Calculations on Ti2RhPt5 in Pbam with DFT (r2SCAN) yield an asymmetry parameter of the electric field gradient at Rh of 0.18.